L12 TaRh3 (space group Pm-3m, No. 221), substitutional Al on the Rh site, Al doping level: 8.33%
functional: r2SCAN
average DOS within approximately ±0.4 eV of the Fermi level: 0.484 states/eV per atom

V3WAl2C2 (space group P3m1), neutral W vacancy, 32-atom cell
functional: LDA
average DOS within approximately ±0.4 eV of the Fermi level: 0.531 states/eV per atom

RhPtNiGa (space group F-43m, No. 216)
functional: PBEsol
average DOS within approximately ±0.4 eV of the Fermi level: 1.144 states/eV per atom
spin polarization near the Fermi level: -40.98 %
largest on-site spin moment: 0.578 μ_B

ordered Sc2CS0.5Se0.5 (space group P-6m2, No. 187), substitutional Si on the C site, site fraction 1/8
functional: r²SCAN+SOC
average DOS within approximately ±0.4 eV of the Fermi level: 0.105 states/eV per atom

Ir3Cu2 (space group R-3m, No. 166), substitutional Fe on the Ir site (next to 6 Cu and 6 Ir), site fraction 1/21
functional: PBEsol
average DOS within approximately ±0.4 eV of the Fermi level: 0.863 states/eV per atom
spin polarization near the Fermi level: -3.30 %
total spin moment per cell: 3.444 μ_B
largest on-site spin moment: 2.674 μ_B

ordered Hf0.25Zr0.75CoZn (space group Cm, No. 8)
functional: vdW-DF2
average DOS within approximately ±0.4 eV of the Fermi level: 0.625 states/eV per atom

C15 TiCo2, substitutional Na on the Ti site, site fraction 1/8
functional: BEEF-vdW
average DOS within approximately ±0.4 eV of the Fermi level: 1.457 states/eV per atom

WAl5 (space group P6322, No. 182), substitutional Fe on the W site, site fraction 1/6
functional: PBEsol
average DOS within approximately ±0.4 eV of the Fermi level: 0.246 states/eV per atom

Au4Cu3Ga (space group Fmmm, No. 69)
functional: WC
average DOS within approximately ±0.4 eV of the Fermi level: 0.297 states/eV per atom

Sc3Pd2 (space group R-3), neutral Pd vacancy, 30-atom cell
functional: r²SCAN+D3(BJ)-ATM+SOC
average DOS within approximately ±0.4 eV of the Fermi level: 1.036 states/eV per atom

Ca2RhAgN (space group P4/mmm, No. 123), substitutional Cd on the Ca site, site fraction 1/12
functional: LDA
average DOS within approximately ±0.4 eV of the Fermi level: 0.384 states/eV per atom

RuCoCu2Al4 (space group P4mm, No. 99), substitutional Cd on the Al site (next to 6 Al, 4 Co and 4 Cu), site fraction 1/16
functional: PBEsol
average DOS within approximately ±0.4 eV of the Fermi level: 0.352 states/eV per atom
spin polarization near the Fermi level: 0.16 %
total spin moment per cell: 0.133 μ_B
largest on-site spin moment: 0.047 μ_B

PtAgCu6 (space group P4/mmm, No. 123), substitutional Li on the Ag site, site fraction 1/4
functional: PBEsol
average DOS within approximately ±0.4 eV of the Fermi level: 0.298 states/eV per atom

LaPdAuIn (space group R3m, No. 160)
functional: HSE06
average DOS within approximately ±0.4 eV of the Fermi level: 0.481 states/eV per atom

RuPt2 (space group I4/mmm, No. 139), neutral antisite Ru on the Pt sublattice, 27 atoms/cell
functional: HSE06
average DOS within approximately ±0.4 eV of the Fermi level: 0.891 states/eV per atom

Mo2C (space group P-31m, No. 162), substitutional Nb on the Mo site, site fraction 1/18
functional: PBEsol
average DOS within approximately ±0.4 eV of the Fermi level: 0.620 states/eV per atom

Fe13Si3 (space group Pm-3m, No. 221)
functional: HSE06
average DOS within approximately ±0.4 eV of the Fermi level: 0.371 states/eV per atom
spin polarization near the Fermi level: -34.65 %
largest on-site spin moment: 3.046 μ_B

4H(a)-TaSe2, substitutional Y on the Ta site (site 3 of 3), Y doping level: 25%
functional: r2SCAN
average DOS within approximately ±0.4 eV of the Fermi level: 0.699 states/eV per atom

D019 Ti3Sn, substitutional Pt on the Sn site, Pt doping level: 8.33%
functional: HSEsol
remark: doubtful: the average over energy may be far from the value at the Fermi level itself, and can even change the other way
average DOS within approximately ±0.4 eV of the Fermi level: 0.695 states/eV per atom

Zr3Al2 (space group P42/mnm, No. 136)
functional: rMS-RPBEl
average DOS within approximately ±0.4 eV of the Fermi level: 0.997 states/eV per atom

CaLaPt4Sn2 (space group P-6m2, No. 187), substitutional Cd on the Sn site, site fraction 1/8
functional: PBEsol
average DOS within approximately ±0.4 eV of the Fermi level: 0.487 states/eV per atom

Zr5Sn3C (space group P63/mcm, No. 193), substitutional Pb on the Sn site, site fraction 1/12
functional: vdW-DF3-opt2
average DOS within approximately ±0.4 eV of the Fermi level: 0.567 states/eV per atom

MgAuCu2 (space group P4/mmm), neutral Au vacancy, 32-atom cell
functional: HSE06
average DOS within approximately ±0.4 eV of the Fermi level: 0.241 states/eV per atom

TiNb4C4 (space group I4/m, No. 87), neutral antisite Nb on the Ti sublattice, 36 atoms/cell
functional: HSE06
average DOS within approximately ±0.4 eV of the Fermi level: 0.331 states/eV per atom

Ti4GeC2P (space group P-6m2, No. 187), neutral vacant Ti site (site 1 of 2), 32 atoms/cell
functional: PBEsol
average DOS within approximately ±0.4 eV of the Fermi level: 0.449 states/eV per atom

YCu2Zn3 (space group P6/mmm, No. 191)
functional: HSE06
average DOS within approximately ±0.4 eV of the Fermi level: 0.394 states/eV per atom

Y8AuGe5 (space group I-4), Ga substituting for Ge (site 1 of 2), 1 in 10
functional: OFR2
average DOS within approximately ±0.4 eV of the Fermi level: 0.601 states/eV per atom

TiCoPtGa (space group R3m)
functional: r2SCAN
average DOS within approximately ±0.4 eV of the Fermi level: 0.227 states/eV per atom
largest on-site spin moment: 1.698 μ_B

Mg4Ag3In (space group P4/mmm, No. 123), substitutional Tl on the In site, site fraction 1/4
functional: OFR2
average DOS within approximately ±0.4 eV of the Fermi level: 0.274 states/eV per atom

Co3Cu4 (space group R-3m, No. 166), substitutional Ni on the Cu site (next to 6 Co and 6 Cu), Ni doping level: 6.25%
functional: r²SCAN+rVV10
average DOS within approximately ±0.4 eV of the Fermi level: 0.620 states/eV per atom
spin polarization near the Fermi level: -52.08 %
total spin moment per cell: 21.91 μ_B
largest on-site spin moment: 1.925 μ_B

Ta3NbV6Si6 (space group Amm2), Ti substituting for Ta (next to 5 Si, 2 Ta and 8 V), 1 in 6
functional: HSE12s
average DOS within approximately ±0.4 eV of the Fermi level: 0.420 states/eV per atom

RuO2 (space group P42/mnm), Zr substituting for Ru, 25% Zr
functional: SCAN
average DOS within approximately ±0.4 eV of the Fermi level: 0.605 states/eV per atom